Formula & Case & Theory & Remark & Stable charge across the gap of β-Ga2O3 [e] \\
\hline
O vacancy with added H and F near the interface of amorphous Al2O3 on β-Ga2O3(-201) & 1.1 Å into the β-Ga2O3 from interface 1 & HSE06 hybrid DFT & one site in one model; shallow levels aren't counted; its depth differs with its charge & 2 \\